Calculated properties

rev-vdW-DF2//r2SCAN+rVV10 gives EtOH adsorbed on amorphous SiO2 with 2.1 OSiMe3 and 2.1 OH per nm² (intact molecule, surface coverage 0.69 nm^-2) (remark: not checked against measurements; distant slab atoms move, so it may depend on the cell's size; one small patch, and a learned potential made the glass; the surface is metastable, as it has a lower form) an adsorption energy (negative if bound) of -0.73 eV.